Computed values

* orthorhombic Ir2Hf7Te2 [Imm2, #44]: r²SCAN calculated density 13.26 g/cm3, E_hull (compound itself excluded from the hull) 69 meV per atom, cohesive energy per atom 6.45 eV atom⁻¹, density of states at the Fermi energy 0.74 per eV per atom
* SrSi6N8 [Imm2]: r²SCAN calculated density 3.47 g/cm3, E_hull (compound itself excluded from the hull) -4 meV per atom, cohesive energy per atom 5.84 eV atom⁻¹
* orthorhombic VRb2Se3 [Fmmm, #69]: r2SCAN+rVV10 calculated density 3.46 g/cm3, E_hull (compound itself excluded from the hull) 90 meV per atom, cohesive energy per atom 3.61 eV atom⁻¹
* rhombohedral Hf16Cu7N16Se12 [R3m, #160]: r²SCAN calculated density 9.57 g/cm3, cohesive energy per atom 6.09 eV atom⁻¹, density of states at the Fermi energy 0.115 per eV per atom
* triclinic MgCu3Ba6Li7Ge4Si2S24 [P1, #1]: r²SCAN calculated density 3.37 g/cm3, E_hull (compound itself excluded from the hull) 15 meV per atom, cohesive energy per atom 4.19 eV atom⁻¹
* orthorhombic Zn12Ni34N11 [Amm2, #38]: r²SCAN calculated density 8.23 g/cm3, E_hull (compound itself excluded from the hull) 27 meV per atom, cohesive energy per atom 4.16 eV atom⁻¹, density of states at the Fermi energy 0.55 per eV per atom
* tetragonal Cu4Li3Te4 [P4mm, #99]: r²SCAN calculated density 5.83 g/cm3, E_hull (compound itself excluded from the hull) 23 meV per atom, density of states at the Fermi energy 0.48 per eV per atom
* monoclinic Al2Ga2NbZr [C2/m, #12]: r²SCAN calculated density 6.22 g/cm3, E_hull (compound itself excluded from the hull) 106 meV per atom, cohesive energy per atom 4.62 eV atom⁻¹, density of states at the Fermi energy 0.29 per eV per atom
* alpha-SnS [Pnma]: r2SCAN+rVV10 calculated density 5.10 g/cm3, E_hull (compound itself excluded from the hull) -87 meV per atom, cohesive energy per atom 3.79 eV atom⁻¹ [measured: density = 5.08 g/cm³ (orthorhombic), cohesive energy = 682 kJ/mol (heats of formation)]
* tetragonal Ti2SiSeS [P4/nmm, #129]: r²SCAN calculated density 4.69 g/cm3, E_hull (compound itself excluded from the hull) 34 meV per atom, cohesive energy per atom 5.10 eV atom⁻¹, density of states at the Fermi energy 0.44 per eV per atom
* GeSiTe2 [R3m]: r²SCAN calculated density 5.51 g/cm3, E_hull (compound itself excluded from the hull) 215 meV per atom, cohesive energy per atom 3.15 eV atom⁻¹
* cubic CuLaO3 [Im-3, #204]: r²SCAN calculated density 7.30 g/cm3, E_hull (compound itself excluded from the hull) 15 meV per atom, cohesive energy per atom 5.52 eV atom⁻¹
* Li2PrBO4 [I-42m]: r²SCAN calculated density 4.92 g/cm3, E_hull (compound itself excluded from the hull) 71 meV per atom
* triclinic Sn5InHg5Cu12BTe24 [P1, #1]: HSEsol calculated density 6.71 g/cm3
* cubic La2Te2O7 [Fd-3m, #227]: r²SCAN calculated density 6.40 g/cm3, E_hull (compound itself excluded from the hull) 207 meV per atom, cohesive energy per atom 5.13 eV atom⁻¹
* D024 Pt3Zr: r²SCAN calculated density 17.25 g/cm3, E_hull (compound itself excluded from the hull) -140 meV per atom, cohesive energy per atom 6.80 eV atom⁻¹, density of states at the Fermi energy 0.11 per eV per atom
* ZrTiMo2O10 [P-1]: r2SCAN+rVV10 calculated density 4.64 g/cm3, E_hull (compound itself excluded from the hull) 61 meV per atom, cohesive energy per atom 6.35 eV atom⁻¹
* orthorhombic AlIr3Fe4 [Immm, #71]: r²SCAN calculated density 13.04 g/cm3, E_hull (compound itself excluded from the hull) 24 meV per atom, cohesive energy per atom 5.83 eV atom⁻¹, density of states at the Fermi energy 0.38 per eV per atom
* orthorhombic Pd2Ni7 [Immm, #71]: r²SCAN calculated density 9.85 g/cm3, E_hull (compound itself excluded from the hull) 44 meV per atom, cohesive energy per atom 4.49 eV atom⁻¹, density of states at the Fermi energy 1.01 per eV per atom
* Zn [Fm-3m]: r²SCAN calculated density 7.59 g/cm3, cohesive energy per atom 1.44 eV atom⁻¹, density of states at the Fermi energy 0.29 per eV per atom [measured: Zn (P63/mmc): cohesive energy = 31 kcal/mol, or 1.34 eV per atom (298 K); Zn (hcp, P63/mmc): density = 7.1 g/cm³ (298 K)]
* trigonal Sn2HgLaP2 [P-3m1, #164]: r²SCAN calculated density 6.63 g/cm3, E_hull (compound itself excluded from the hull) 158 meV per atom, cohesive energy per atom 3.43 eV atom⁻¹, density of states at the Fermi energy 0.50 per eV per atom
* monoclinic AuPtIr3Ta [C2/m, #12]: r²SCAN calculated density 20.73 g/cm3, E_hull (compound itself excluded from the hull) 92 meV per atom, cohesive energy per atom 6.83 eV atom⁻¹, density of states at the Fermi energy 0.55 per eV per atom
* orthorhombic Rh3Ni2Fe [Cmmm, #65]: r²SCAN calculated density 10.53 g/cm3, E_hull (compound itself excluded from the hull) 48 meV per atom, cohesive energy per atom 5.07 eV atom⁻¹, density of states at the Fermi energy 1.03 per eV per atom
* monoclinic Y2I2Cl [C2/m, #12]: optB86b-vdW calculated density 4.63 g/cm3, E_hull (compound itself excluded from the hull) 42 meV per atom
* CuCd26Se26At [F-43m]: HSEsol calculated density 5.77 g/cm3, E_hull (compound itself excluded from the hull) 11 meV per atom
* rhombohedral Be6NaBr13 [R-3, #148]: r2SCAN+rVV10 calculated density 3.52 g/cm3, E_hull (compound itself excluded from the hull) 89 meV per atom, cohesive energy per atom 3.30 eV atom⁻¹
* hexagonal Os6Ru45W4Ca [P-6m2, #187]: r²SCAN calculated density 13.85 g/cm3, E_hull (compound itself excluded from the hull) 50 meV per atom, cohesive energy per atom 6.51 eV atom⁻¹, density of states at the Fermi energy 0.80 per eV per atom
* cubic RhAsSe [P2_13, #198]: r2SCAN+rVV10 calculated density 8.10 g/cm3, E_hull (compound itself excluded from the hull) 10 meV per atom, cohesive energy per atom 4.54 eV atom⁻¹ [measured: RhAsSe (pyrite-type derivative): density = 8.16 g/cm³ (298 K, X-ray density)]
* tetragonal CdNa2SiSe4 [P-42_1m, #113]: r²SCAN calculated density 3.68 g/cm3, E_hull (compound itself excluded from the hull) 47 meV per atom, cohesive energy per atom 3.16 eV atom⁻¹
* PtSi [I4/mmm]: r²SCAN calculated density 9.39 g/cm3, cohesive energy per atom 5.60 eV atom⁻¹, density of states at the Fermi energy 0.359 per eV per atom [measured: PtSi (MnP type, Pnma): density = 12.394 g/cm³ (X-ray density)]
* triclinic Ga5V4O16(AsO4)·H2O [P1, #1]: r²SCAN calculated density 2.88 g/cm3, E_hull (compound itself excluded from the hull) 44 meV per atom, cohesive energy per atom 5.08 eV atom⁻¹
* rhombohedral DyNaO2 [R-3m, #166]: r2SCAN+rVV10 calculated density 6.66 g/cm3, E_hull (compound itself excluded from the hull) 12 meV per atom